First-principles data

## C10H16N2S4 (P-1)
r²SCAN+rVV10 shifted to the HSE06 gap results
n∞: 1.85
optical dielectric constant: 3.42
n at 589 nm: 1.90
birefringence in the long-wavelength limit: 0.189
birefringence at 589 nm: 0.219
Vd: 23